crystal; space group; theory; mean atomic volume [Å3/atom]
Hf2N2O; No. 15; SevenNet-l3i5 (machine-learned potential); 12.6